At the HSE06 hybrid DFT level, Al2NiMo (space group P4/mmm, tetragonal) shows a volume of 13 Å³ per atom.